Simulation summary

When the aqueous cleavage of the Si-F bond of SiF3-F by HO2⁻ (keeping its O-O bond) (1 M etchant, 3 more waters treated explicitly, associative channel) is calculated with ωB97M-V/SMD//B3LYP-D4 (remark: this method missed its lab check; no saddle was found, so a constrained structure stands in for it), the ΔG of TS1 for Si-O bond formation at 25 °C with respect to the separate reactants is 19.2 kJ mol⁻¹.
We ran ωB97M-V/C-PCM//B3LYP-D4 on the aqueous oxidation of the Si-As bond of SiH2(OH)-AsH2 (a cluster model of arsenic-doped silicon) by H2O2 (multistep oxidation in 1 M etchant with 3 extra explicit solvent waters) (remark: this method missed its lab check; in ωB97M-V/SMD it lies below a neighboring minimum, so is no barrier from that side) and found that its Gibbs energy of activation for TS1 measured from the separated reactants (Si-O formation and H transfer, 25 °C) is 63.3 kJ mol⁻¹.
When the aqueous oxidation of the Si-H bond of SiH(SiH3)2-H (a cluster model of silicon) by H2O2 (3 further explicit waters, etchant at 1 mol/L, multistep oxidation) is calculated with PBE0-D3(BJ)/SMD//B3LYP-D4 (remark: this method missed its lab check; in ωB97M-V/SMD it lies below a neighboring minimum, so is no barrier from that side), the Gibbs activation energy ΔG‡ of TS1 measured from the separate reactants (2 H transfers with formation of the Si-O bond, 25 °C) is 100.0 kJ mol⁻¹.
When the aqueous cleavage of the Si-O bond of SiH(OH)2-OSiH3 (a cluster model of hydrogen silsesquioxane) by water (helped by H3PO4) (3 further explicit waters, etchant at 1 mol/L, associative path) is calculated with LC-ωPBE-D3(BJ)/SMD//B3LYP-D4 (remark: this method missed its lab check; in ωB97M-V/SMD it lies below a neighboring minimum, so is no barrier from that side), the ΔG of TS1 for Si-O bond formation at 25 °C with respect to the separate reactants is 55.8 kJ mol⁻¹, the Gibbs free energy of the second transition state (H transfer) relative to the separated reactants at 25 °C is 75.0 kJ mol⁻¹ and the relative Gibbs energy of TS3 (Si-O scission and H transfer, 25 °C, separated reactants = 0) is 72.9 kJ mol⁻¹.
When the aqueous cleavage of the Si-C bond of SiF3-CH2SiH3 (a cluster model of SiC or SiCO) by acid hydrolysis with H3O⁺ (3 further explicit waters, etchant at 1 mol/L, associative path) is calculated with r2SCAN-D4/SMD//B3LYP-D4 (remark: this method missed its lab check; in ωB97M-V/SMD it lies below a neighboring minimum, so is no barrier from that side; the vibrations don't confirm a saddle; probably too high, as the hydronium must stay beside the bond), the ΔG of TS1 for Si-O bond formation at 25 °C with respect to the separate reactants is 61.9 kJ mol⁻¹.
We ran LC-ωPBE-D3(BJ)/SMD//B3LYP-D4 on the Ti(OH)₃-NHTi(OH)₃ + HBr reaction in water (Ti–N cleavage, cluster model of an oxidized Ti nitride surface) (with 3 extra waters treated explicitly, 1 mol L⁻¹ preassembled etchant, metal first coordinates the incoming group) (remark: this method missed its lab check; the vibrations don't confirm a saddle; includes the metal's uptake of water; the metal may hold too few waters; forms with a further bridge, which can be much lower, were left out) and found that its ΔG of TS1 for Ti-Br bond formation at 25 °C with respect to the separate reactants is -28.1 kJ mol⁻¹.
When the aqueous reaction of water with the SiGe model cluster Si(GeH₃)(OH)₂-GeH₃ that breaks the Si–Ge bond (associative pathway in pure water, 3 extra explicit H2O) is calculated with LC-ωPBE-D3(BJ)/SMD//B3LYP-D4 (remark: this method missed its lab check; in ωB97M-V/SMD it lies below a neighboring minimum, so is no barrier from that side), the Gibbs energy of activation for TS1 measured from the separated reactants (Si-O formation and H transfer, 25 °C) is 75.4 kJ mol⁻¹ and the ΔG‡ for H transfer via TS3 measured from the separated reactants at 25 °C is 57.8 kJ mol⁻¹.
When rupture of the Mo–O bond of MoO₂(OH)-OMoO₂OH (a molecular model of MoO₃) on attack by acetic acid in water (3 additional explicit waters, etchant concentration 1 mol/L, via initial coordination of the entering group to the metal) is calculated with PBE0-D3(BJ)/SMD//B3LYP-D4 (remark: this method missed its lab check; in ωB97M-V/SMD it lies below a neighboring minimum, so is no barrier from that side; includes the metal's uptake of water; the metal may hold too few waters; forms with a further bridge, which can be much lower, were left out), the Gibbs energy of activation for TS1 measured from the separated reactants (Mo-O formation and H transfer, 25 °C) is 3.9 kJ mol⁻¹ and the ΔG(TS4) vs. separated reactants (Mo–O cleavage, 25 °C) is 27.5 kJ mol⁻¹.
When the hydrolysis by H2O(l) of the Si–O linkage in phosphosilicate glass modeled as the Si(OH)₃-OPO(OH)₂ cluster (associative pathway in pure water, 3 extra explicit H2O) is calculated with r2SCAN-D4/SMD//B3LYP-D4 (remark: this method missed its lab check; in ωB97M-V/SMD it lies below a neighboring minimum, so is no barrier from that side), the ΔG of TS1 for Si-O bond formation at 25 °C with respect to the separate reactants is 7.8 kJ mol⁻¹.
We ran r2SCAN-D4/SMD//B3LYP-D4 on the aqueous oxidation of the Si-H bond of Si(SiH3)(CH3)(OH)-H (a cluster model of silicon with carbon) by HO2⁻ (multistep oxidation in 1 M etchant with 3 extra explicit solvent waters) (remark: this method missed its lab check; no saddle was found, so a constrained structure stands in for it) and found that its ΔG of TS1 for Si-O bond formation at 25 °C with respect to the separate reactants is 27.6 kJ mol⁻¹.
When the aqueous cleavage of the Si-H bond of SiF3-H by HF (3 further explicit waters, etchant at 1 mol/L, associative path) is calculated with ωB97M-V/C-PCM//B3LYP-D4 (remark: this method missed its lab check; in ωB97M-V/SMD it lies below a neighboring minimum, so is no barrier from that side), the Gibbs activation energy ΔG‡ of TS1 measured from the separate reactants (2 H transfers with formation of the Si-F bond, 25 °C) is 32.1 kJ mol⁻¹.
When F⁻ attack on a GeCl₃-OGeH₃ cluster representing GeO₂ with Ge–O bond rupture in aqueous medium (1 M etchant, 3 more waters treated explicitly, associative channel) is calculated with r2SCAN-D4/SMD//B3LYP-D4 (remark: this method missed its lab check; in ωB97M-V/SMD it lies below a neighboring minimum, so is no barrier from that side), the ΔG of TS1 for Ge-F bond formation at 25 °C with respect to the separate reactants is 40.4 kJ mol⁻¹.
When the wet chemical oxidation of the Si-Si bond in silicon (cluster model SiH₂F-SiH₃) by aqueous HO₂⁻ (multistep oxidation in 1 M etchant with 3 extra explicit solvent waters) is calculated with DLPNO-CCSD(T)/CBS//B3LYP-D4 plus ωB97M-V/SMD solvation (remark: this method missed its lab check; no saddle was found, so a constrained structure stands in for it; in ωB97M-V/SMD it lies below a neighboring minimum, so is no barrier from that side), the ΔG of TS1 for Si-O bond formation at 25 °C with respect to the separate reactants is 16.0 kJ mol⁻¹.
We ran r2SCAN-D4/SMD//B3LYP-D4 on the aqueous cleavage of the Ge-O bond of GeF3-OSiH3 (a cluster model of SiGe's oxide) by H3PO4 (3 further explicit waters, etchant at 1 mol/L, associative path) (remark: this method missed its lab check; no saddle was found, so a constrained structure stands in for it) and found that its Gibbs energy of activation for TS1 measured from the separated reactants (Ge-O formation and H transfer, 25 °C) is 29.9 kJ mol⁻¹.
When the aqueous cleavage of the Si-Si bond of SiH(OSiH3)(SiH3)-SiH3 (a cluster model of silicon's native oxide) by OH⁻ (3 further explicit waters, etchant at 1 mol/L, associative path) is calculated with ωB97M-V/C-PCM//B3LYP-D4 (remark: this method missed its lab check; in ωB97M-V/SMD it lies below a neighboring minimum, so is no barrier from that side), the Gibbs energy of activation for TS1 measured from the separated reactants (Si-O formation and H transfer, 25 °C) is 31.0 kJ mol⁻¹.
We ran LC-ωPBE-D3(BJ)/SMD//B3LYP-D4 on the aqueous cleavage of the Ga-O bond of Ga(OH)2(H2O)-OGa(OH)2(H2O) (a cluster model of Ga2O3) by H2O2 (keeping its O-O bond) (3 further explicit waters, etchant at 1 mol/L, a path on which the metal first binds the new group) (remark: this method missed its lab check; in ωB97M-V/SMD it lies below a neighboring minimum, so is no barrier from that side; includes the metal's uptake of water; the metal may hold too few waters; forms with a further bridge, which can be much lower, were left out) and found that its ΔG of TS1 for Ga-O bond formation at 25 °C with respect to the separate reactants is 21.6 kJ mol⁻¹ and its ΔG(separated reactants → TS2) at 25 °C with 2 H transfers in TS2 is 16.5 kJ mol⁻¹.
We ran LC-ωPBE-D3(BJ)/SMD//B3LYP-D4 on H₂O₂-induced Ge–Ge bond oxidation in a GeH(GeH₃)F-GeH₃ cluster modeling elemental Ge under aqueous conditions (multistep oxidation in 1 M etchant with 3 extra explicit solvent waters) (remark: this method missed its lab check; in ωB97M-V/SMD it lies below a neighboring minimum, so is no barrier from that side) and found that its Gibbs activation energy ΔG‡ of TS1 measured from the separate reactants (2 H transfers with formation of the Ge-O bond, 25 °C) is 66.8 kJ mol⁻¹.
We ran r2SCAN-D4/SMD//B3LYP-D4 on the aqueous cleavage of the Ga-N bond of GaCl2(H2O)-NH2 (a cluster model of GaN) by H3PO4 (3 further explicit waters, etchant at 1 mol/L, a path on which the metal first binds the new group) (remark: this method missed its lab check; in ωB97M-V/SMD it lies below a neighboring minimum, so is no barrier from that side; includes the metal's uptake of water; the metal may hold too few waters) and found that its ΔG of TS1 for Ga-O bond formation at 25 °C with respect to the separate reactants is 14.4 kJ mol⁻¹.
We ran ωB97M-V/SMD//B3LYP-D4 on the oxidation of the Ge–Si bond in Ge(OSiH₃)₃-SiH₃ (a cluster model of native-oxide-covered SiGe) by aqueous peracetic acid (multistep oxidation in 1 M etchant with 3 extra explicit solvent waters) (remark: this method missed its lab check; no saddle was found, so a constrained structure stands in for it) and found that its ΔG of TS1 for Si-O bond formation at 25 °C with respect to the separate reactants is 33.1 kJ mol⁻¹.
We ran PBE0-D3(BJ)/SMD//B3LYP-D4 on the cleavage of the Si–O bond by aqueous NH₂O⁻ in the SiF₃-OSiH₃ cluster model of SiO₂ (1 M etchant, 3 more waters treated explicitly, associative channel) (remark: this method missed its lab check; no saddle was found, so a constrained structure stands in for it; in ωB97M-V/SMD it lies below a neighboring minimum, so is no barrier from that side) and found that its Gibbs energy of activation for TS1 measured from the separated reactants (Si-N formation and H transfer, 25 °C) is 35.9 kJ mol⁻¹.
We ran ωB97M-V/SMD//B3LYP-D4 on F⁻ attack on a SiF₃-OSi(OH)₂F cluster representing SiO₂ with Si–O bond rupture in aqueous medium (1 M etchant, 3 more waters treated explicitly, associative channel) (remark: this method missed its lab check; no saddle was found, so a constrained structure stands in for it; in ωB97M-V/SMD it lies below a neighboring minimum, so is no barrier from that side) and found that its ΔG of TS1 for Si-F bond formation at 25 °C with respect to the separate reactants is 6.5 kJ mol⁻¹.
We ran ωB97M-V/C-PCM//B3LYP-D4 on water attack on Ge(SiH₃)₂F–H (molecular model of SiGe) with Ge–H bond scission in the aqueous phase (associative pathway in pure water, 3 extra explicit H2O) (remark: this method missed its lab check; no saddle was found, so a constrained structure stands in for it) and found that its ΔG of TS1 for Ge-O bond formation at 25 °C with respect to the separate reactants is 28.6 kJ mol⁻¹.
We ran ωB97M-V/C-PCM//B3LYP-D4 on water attack on the SiN_x model cluster Si(OH)₃-N(SiH₃)₂ in the aqueous phase with rupture of the Si–N bond (associative pathway in pure water, 3 extra explicit H2O) (remark: this method missed its lab check; in ωB97M-V/SMD it lies below a neighboring minimum, so is no barrier from that side) and found that its Gibbs activation energy ΔG‡ of TS1 measured from the separate reactants (2 H transfers with formation of the Si-O bond, 25 °C) is 101.9 kJ mol⁻¹.
When the aqueous cleavage of the Si-O bond of Si(OH)2-O in the ring Si(OH)2O(Si(OH)2O) (a cluster model of strained SiO2) by H3PO4 (1 M etchant, 3 more waters treated explicitly, associative channel) is calculated with ωB97M-V/C-PCM//B3LYP-D4 (remark: this method missed its lab check; in ωB97M-V/SMD it lies below a neighboring minimum, so is no barrier from that side; a structure keeps a stray imaginary mode), the ΔG of TS1 for Si-O bond formation at 25 °C with respect to the separate reactants is 8.7 kJ mol⁻¹.